Simulation summary

Cs2MgI4 (Fd-3m) by r²SCAN → crystallographic density D$_x$ 3.49 g/cm³, decomposition energy ΔE$_d$ (compound minus competing phases) 77 meV atom⁻¹, E$_{coh}$ 2.65 eV per atom
Ca$_3$As$_2$ (P-4m2, No. 115) by r2SCAN+rVV10 → crystallographic density D$_x$ 2.72 g/cm³, decomposition energy ΔE$_d$ (compound minus competing phases) 225 meV atom⁻¹, E$_{coh}$ 3.71 eV per atom [observed: Ca3As2 (phase not stated): density = 3.031 g/cm³ (298 K)]
SrYbHf$_2$O$_6$ (Pmc2$_1$, No. 26) by HSE → calculated bandgap energy 2.22 eV
NpNi$_4$Hg (F-43m, No. 216), element: H by r²SCAN → average binding energy of inserted H -0.01 eV